DFT results

Compound & Symmetry & Case & Functional & Remark & Hole effective mass (harmonic mean over directions) [mₑ] & E_strained − E_unstrained [meV atom⁻¹] & Average in-plane normal stress (+ tensile, − compressive) [GPa] \\
\hline
ordered Zr0.25Ti0.75O2 & P1 & (001) biaxial strain, ε = -0.5% & GFN1-xTB (tight binding) & doubtful: it relaxed to a cell whose proportions differ from the given one's by over 8% & 1.389 & 0.117 & -0.271 \\